First-principles data

amorphous Si40O70 (SiOₓ, x = 1.75), reaction Si-O + H2 → Si-H + H-O of one molecule with one Si-O bond, one selected typical bond of 1.63 Å, first shell of 3 O and 1 Si around the attacked Si and 2 Si around the departing O, whose bond angle is 144° by rev-vdW-DF2 on r2SCAN+rVV10 geometries (remark: barely checked against measurements; the glass is a bond-switching model; probably about 0.2 eV too low, to judge by coupled cluster on molecules) → transition-state energy (relative to the free gas and the empty glass) 2.83 eV, activation barrier (from the molecule's lowest state beside the bond) 2.98 eV
hydrogenated amorphous silicon, with 10% H (modelled as H12Si108), reaction Si-H + NH3 → Si-NH2 + H2 of one molecule with one Si-H bond, at one 1.5 Å bond picked for a low transition state, with the attacked Si bonded to H at 1.50, Si at 2.32, Si at 2.36 and Si at 2.37 Å, and the leaving H to 1 Si by rev-vdW-DF2 on r2SCAN+rVV10 geometries (remark: barely checked against measurements; a learned potential made the glass; some cells of the glass have a lower form; probably about 0.2 eV too low, to judge by coupled cluster on molecules; the highest of 2 saddles) → transition-state energy (relative to the free gas and the empty glass) 0.45 eV
Si0.5Ge0.5(100)-(2×1) with one Cl per dimer atom, etch step Cl(g) → Cl (on its neighbour Si), with none of the surface's bonds parted (the first reaction of Cl• near the Si-Si back bond of (*Ge)(*GeCl)(*Si)SiCl), 1.22 nm² supercell by r2SCAN+rVV10 (remark: this method missed its lab check on barriers; another bond may react more easily; its electronic state is in doubt; one random arrangement of the alloy; semilocal DFT tends to lower or remove radicals' barriers; the etchant has already bound at the start; the saddle may be that of another motion; without the halogen atom's spin-orbit coupling) → transition-state energy (relative to the separated reactants) -1.46 eV
amorphous Si2N2O surface bearing 1.7 NH2 groups, 3.4 OH groups and 3.4 NH groups per square nanometer, etch step (*N)(*O)2Si(NH2) + HF(g) + NH3(g) → (*N)(*O)SiF(NH2) + *OH + NH3(g) (HF breaking the Si-O back bond, with NH3 as the proton's relay), 1.18 nm² slab cell, reaction at the Si with starting bonds of 1.63 and 1.64 Å to O and 1.71 and 1.72 Å to N, of which the 1.63 Å one is cleaved by r2SCAN+rVV10 (remark: this method missed its lab check on barriers; a higher saddle may lie on the way; its edge-sharing tetrahedra may be unusually reactive; one patch of a glass that a learned potential made; one site of one small amorphous model; the saddle covers only a later part of the step; the surface is metastable, as it has a lower form) → transition-state energy (relative to the separated reactants) -0.63 eV